Compound	Case	Functional	Remark	Result
amorphous-phase Ga2O3	O atom (bonded to 3 Ga; 2.93 Å from the defect) at an O vacancy holding one H (charge +1; as H on metal; the missing O was bonded to 3 Ga; nearest metals Ga at 1.9 Å, Ga at 1.9 Å, Ga at 2.2 Å, Ga at 3.2 Å and Ga at 3.4 Å)	r2SCAN	not checked against measurements; a learned potential made the glass; without the cell's charged background, about 0.2 eV higher per unit of positive charge; with the core hole its sign may differ	ΔEB(O 1s, initial state) with respect to the pristine-film O average 0.59 eV; O 1s BE shift (initial state only, same atom, defective minus pristine) 0.12 eV
extra O atom at an interstitial site near the amorphous HfO2/amorphous In2O3 interface	in a-In2O3, 2.9 Å from interface 2, nearest neighbours 1 Hf + 2 In (q = +1) and 4 In (q = -2)	HSE06	one site in one model; the defect moves or rebonds away from this site; a charge may be bound only by the small cell	net spin magnetic moment in charge state +1 1 Bohr magnetons; O–In bond length, the shortest bond of the O atom, in charge state +1 2.081 Å; net atomic charge on the O atom from IAO population analysis, charge state +1 -0.81 e; largest Hirshfeld atomic magnetic moment, on O, in charge state +1 0.59 Bohr magnetons
H-covered Si(001)-2×1	band of the bend of GeH bonded to B, Ge and two Si (mixed with the Ge-B stretch of BH2 bonded to two Ge; 2 modes per cell) at the reacting site after the step BH3(g) + H* → BH2* + H2(g) (at a surface Ge atom next to Ge), 2.4 nm² cell	rev-vdW-DF2	the product may have lower forms	harmonic band position averaged over modes with intensities as weights 524 cm⁻¹
clean W(110)	F atom (in CF; bonded to C) of reacted CF2 (split into CF (on W) and F (on W)), adsorbed at an areal density of 0.88/nm²	r2SCAN+rVV10	other products may be lower	internuclear distance of the fluorine-carbon bond 1.36 Å; vertical offset Δz from the highest non-H atom of the pre-adsorption surface 2.6 Å
amorphous In-Ga-Zn oxide (In:Ga:Zn = 1:2:1)	Ga atom (bonded to 5 O; 3.85 Å from the defect) at an O vacancy holding one H (charge +1; as H on metal; the missing O was bonded to 1 In and 2 Ga; nearest metals Ga at 1.8 Å, Ga at 2.2 Å, In at 3.3 Å, In at 3.4 Å and Ga at 3.5 Å)	HSE06 on r2SCAN geometries	such values missed their lab check; a learned potential made the glass; the sign means little, as η is near 1	NQCC C_Q for Ga-71 22.5 MHz
wurtzite AlN	sulfur–zirconium defect pair (S_N–Zr_Al), charge 0, spin 1, about C3v symmetry, nucleus: Al with 3 N at 1.85 to 1.87 Å and 1 S at 2.19 Å, 3.77 Å from the atom with the most spin, mean of 3 alike	HSE06	-	²⁷Al quadrupolar coupling constant 9.69 MHz; asymmetry parameter η 0.27; spin density integrated over the atom's Voronoi cell 0.024 electrons; local s-channel spin population (PAW-sphere projection) 0.004 electrons; l = 1 component of the spin population in the atom's PAW sphere 0.007 electrons; d-projected spin magnetization within the atom's PAW sphere 0.002 electrons
near-interface Ga vacancy, SiO2 on (1-100) GaN	4.3 Å from the interface 2 plane, in GaN, coordinated to 4 N	HISS	one site in one model; the defect moves or rebonds away from this site; the same calculation in HSE06 missed its lab check	effective correlation energy U (negative for negative-U behavior), charge state 0 1.20 eV
GaN(10-10) with one OH on each top Ga and one H on each top N, with adsorbed SiH2Cl2	not dissociated, surface concentration 1.01E14 cm-2	ωB97M-V//r2SCAN+rVV10	not checked against measurements; at best metastable, as a reacted form is lower in r2SCAN+rVV10	ΔE_ads (negative means binding) -0.82 eV
reaction Ti(N(CH3)2)3(Cp)* → Ti(N(CH3)2)2(Cp)* + N(CH3)2* on Si-terminated C54-TiSi2(111) precovered with 8.8 Cl per nm²	surface cell area 1.82 nm²	harmonic transition-state theory on RPBE//rev-vdW-DF2	the surface itself rearranges; the layer rearranges into a lower form than its reference; an adsorbed state may be short-lived; counts from the reactant's rearranged layer; the top may be too high, as its layer is in a higher form than the reactant's; may include a further rebuilding of the surface; may be too fast, as any rise to the separated fragments isn't counted; the reactant is unbound in this method, so this means little	log10(k1/s⁻¹), forward step, T = 200 °C -16.9; log10(k1/s⁻¹), forward step, T = 300 °C -12.1; log10(k1/s⁻¹), forward step, T = 400 °C -8.8
interstitial H in amorphous InGaZnO4 of low density (5.53 g/cm³)	168-atom sample no. 8	HISS + transition-state theory with r2SCAN prefactors	a learned potential made the glass; the activation energy is too high, to judge by measurements	log₁₀(D / cm² s⁻¹) at 100 °C for EF = E_CBM, including trapping at q = -1 -21.6; log₁₀(D / cm² s⁻¹) at 200 °C for EF = E_CBM, including trapping at q = -1 -17.2
2H-MoS2:O (P63/mmc, 6.25% S-site substitution, [O] = 2.3×10²¹ cm⁻³)	bulk layered material, ordered neutral dopants, lattice constants fixed at pristine r2SCAN+rVV10 values, SOC neglected	TASK on r2SCAN+rVV10 geometries	not checked against measurements	doping-induced shift of the lowest level of the split conduction band edge 0.038 eV; unfolded spectral weight of the lowest component of the split conduction band minimum 68 %; E(2nd-lowest split CBM level, doped) − E_CBM(undoped) 0.187 eV; unfolded spectral weight of the second-lowest component of the split conduction band minimum 25 %
Sc substituting for one Ti atom at a depth of 5.1 Å in Si/Ti-terminated TiSi(210)	axes labelled so that b < c < a	RPBE on rescaled rev-vdW-DF2 geometries	the same calculation in rev-vdW-DF2 missed its lab check on pure metals	substitutional energy of Sc at the Ti site (μ_Sc and μ_Ti from the pure solids) 0.25 eV